We ran LDA on Mg3PBr3 (space group Pm-3m, No. 221) and found that its bulk elastic modulus is 53 GPa. We ran PBEsol on LiAgAl2S4 (space group I-42m, No. 121) and found that its C44 is 24.52 GPa, its Voigt-Reuss-Hill Poisson ratio ν_VRH is 0.339, its longitudinal sound velocity vl (polycrystalline) is 5.400 km/s, its S-wave velocity of the polycrystalline material is 2.666 km/s and its Debye temperature derived from elastic moduli is 328.5 K. We ran r2SCAN+rVV10 on MgZnGe2As4 (space group Pc, No. 7) and found that its average volume per atom is 23.4 A^3/atom. We ran DD-RSH-CAM on Li2HfN2 (space group P-3m1) and found that its calculated minimum direct energy gap is 4.144 eV. We ran HSE06 on TaMo3CN (space group Cm, No. 8) and found that its density of states within about 0.2 eV of the Fermi energy is 0.399 states/eV per atom. We ran MACE-MPA-0 (machine-learned potential) on TaPt2 (space group Cmcm, No. 63) (+0.75% axial strain in the [100] direction) and found that its minimum optical phonon frequency ω_min at the Γ point (imaginary modes negative) is 50.34 cm-1. We ran r2SCAN on HgZn2CdSSe3 (space group Cm, No. 8) (-1.5% isotropic strain within the (001) plane) and found that its minimum optical phonon frequency ω_min at the Γ point (imaginary modes negative) is 21.78 cm-1. When Ba4SbCl5 (space group Immm, No. 71) is calculated with r2SCAN, the orientationally averaged refractive index in the long-wavelength limit is 1.921.